DFT results

## Cd2BiTaO6 (R-3), -3% biaxial strain in the (0001) plane, other dimensions held
MACE-MPA-0 (machine-learned potential) results
strain energy Es: 31.79 meV per atom
average of the two in-plane principal stresses (tension taken as positive): -12.92 GPa